{"formula": "W4Rh5Zn", "sg": "P4/mmm", "xc": "LDA", "density of states within about 0.2 eV of the Fermi level [states/eV per atom]": 0.483}